## amorphous 60Al2O3–40MgO (mol%)
DFT (r2SCAN) results
remark: a learned potential made the glass
εs: 8.20

## a-Ge41As13Te25S21
r2SCAN with HSE06's shift results
remark: a learned potential made the glass
n at 1550 nm: 3.962

## a-C50H29Si11O10 (ρ = 1.950 g/cm³)
r2SCAN+rVV10 results
remark: a learned potential made the glass
Young's modulus of elasticity: 84.8 GPa
average bond distance: 1.583 Å
E_form: -0.233 eV per atom
pressure: 1.6 GPa

## amorphous Sb23Se39Te38
r2SCAN+rVV10 results
remark: a learned potential made the glass
mass density: 5.418 g/cc
Young's modulus of elasticity: 18.3 GPa
E_form: -0.0389 eV per atom

## amorphous Si50Al37Mg13 oxide
DFT (r2SCAN) results
remark: a learned potential made the glass
εs: 5.93

## amorphous 57SiO2–21.2B2O3–21.8GeO2 (mol%)
r2SCAN+rVV10 results
remark: a learned potential made the glass
mass density: 2.338 g/cc
Young's modulus of elasticity: 39.8 GPa
⟨CN_cation⟩: 3.65
average bond distance: 1.573 Å
E_form: -2.58 eV per atom

## amorphous 49TiO2–18.7Nb2O5–21.9SiO2–10.3Al2O3 (mol%)
r2SCAN+rVV10 results
remark: a learned potential made the glass
mass density: 3.692 g/cc
Young's modulus of elasticity: 92.4 GPa
⟨CN_cation⟩: 5.04
average bond distance: 1.871 Å
E_form: -3.07 eV per atom

## a-La0.68Zr0.32O1.126N0.356
DFT (r2SCAN) results
remark: a learned potential made the glass
εs: 27.6

## a-Si49S51
r2SCAN with HSE06's shift results
remark: a learned potential made the glass; this method failed a lab check: Tauc gap, between like materials
computed Tauc bandgap Eg: 2.37 eV

## amorphous Sb30Ge29Te22S19
DFT (r2SCAN) results
remark: a learned potential made the glass
εs: 28.0

## amorphous Hf82Y10La8 oxide
r2SCAN with HSE06's shift results
remark: a learned potential made the glass
computed Tauc bandgap Eg: 5.51 eV
n at 633 nm: 2.075

## a-Si0.66Al0.34O1.544N0.191
r2SCAN with HSE06's shift results
remark: a learned potential made the glass
computed Tauc bandgap Eg: 5.92 eV
n at 633 nm: 1.587